{"compound": "Al3MoO6", "space_group": "No. 146", "method": "r2SCAN+U", "enthalpy of formation [eV atom⁻¹]": -2.96}
{"compound": "Cs3CuO3", "space_group": "No. 189", "method": "r2SCAN meta-GGA", "enthalpy of formation [eV atom⁻¹]": -1.12}
{"compound": "Gd3Au4Cd", "space_group": "Im-3m", "method": "r2SCAN meta-GGA", "enthalpy of formation [eV atom⁻¹]": -0.68}
{"compound": "LuHf2Ir3Sn3", "space_group": "I-4m2", "method": "r2SCAN meta-GGA", "enthalpy of formation [eV atom⁻¹]": -0.78}
{"compound": "KNbWO6", "space_group": "No. 8", "method": "r2SCAN meta-GGA", "enthalpy of formation [eV atom⁻¹]": -2.56}
{"compound": "chalcopyrite ZnGeP2", "space_group": "No. 122", "method": "HSEsol", "enthalpy of formation [eV atom⁻¹]": -0.27, "observed": "formation enthalpy -96.7 kJ/mol"}
{"compound": "InTeF7", "space_group": "No. 2", "method": "r2SCAN+rVV10", "enthalpy of formation [eV atom⁻¹]": -2.49}
{"compound": "LiZnVO4", "space_group": "No. 74", "method": "r2SCAN meta-GGA", "enthalpy of formation [eV atom⁻¹]": -2.31}
{"compound": "FeAuF4", "space_group": "No. 53", "method": "r2SCAN+U", "enthalpy of formation [eV atom⁻¹]": -1.93}
{"compound": "SrZn2", "space_group": "No. 74", "method": "DFT (PBE)", "enthalpy of formation [eV atom⁻¹]": -0.24}
{"compound": "ε-Cu3Sb", "space_group": "Pmmn", "method": "r2SCAN meta-GGA", "enthalpy of formation [eV atom⁻¹]": 0.10, "observed": "Cu3Sb (phase not stated): formation enthalpy -2.5 kcal/mol (298 K)"}
{"compound": "FeO", "space_group": "No. 131", "method": "r2SCAN meta-GGA", "enthalpy of formation [eV atom⁻¹]": -1.26, "observed": "FeO (Fm-3m): formation enthalpy -272 kJ/mol"}
{"compound": "BaAl2O(BO3)2", "space_group": "No. 8", "method": "r2SCAN meta-GGA", "enthalpy of formation [eV atom⁻¹]": -3.03}
{"compound": "KCl3", "space_group": "No. 62", "method": "r2SCAN+rVV10", "enthalpy of formation [eV atom⁻¹]": -1.28}
{"compound": "Hg3O2Cl", "space_group": "No. 2", "method": "r2SCAN+D4", "enthalpy of formation [eV atom⁻¹]": -0.51}
{"compound": "CsCu3TiS4", "space_group": "No. 28", "method": "DFT (PBE)", "enthalpy of formation [eV atom⁻¹]": -0.88}
{"compound": "La2ZnAl3", "space_group": "No. 166", "method": "r2SCAN meta-GGA", "enthalpy of formation [eV atom⁻¹]": -0.50}
{"compound": "La2PdPtBi2", "space_group": "No. 156", "method": "HSE06 hybrid DFT", "enthalpy of formation [eV atom⁻¹]": -1.16}
{"compound": "VB", "space_group": "No. 62", "system": "spin polarisation off", "method": "r2SCAN meta-GGA", "enthalpy of formation [eV atom⁻¹]": -0.91, "observed": "VB (Cmcm): formation enthalpy -138.49 kJ/mol (298 K)"}
{"compound": "BCl3", "space_group": "No. 176", "method": "r2SCAN+D4", "enthalpy of formation [eV atom⁻¹]": -1.16}
{"compound": "VO", "space_group": "No. 187", "method": "r2SCAN+U", "enthalpy of formation [eV atom⁻¹]": -1.76, "observed": "VO (face-centred cubic, Fm-3m): formation enthalpy -431.8 kJ/mol (298 K)"}
{"compound": "CsCaThF7", "space_group": "No. 38", "method": "HSE06 hybrid DFT", "enthalpy of formation [eV atom⁻¹]": -3.94}
{"compound": "Co4Be3As", "space_group": "No. 229", "method": "r2SCAN meta-GGA", "enthalpy of formation [eV atom⁻¹]": -0.19}
{"compound": "CsBaSb", "space_group": "No. 62", "method": "r2SCAN+rVV10", "enthalpy of formation [eV atom⁻¹]": -1.02}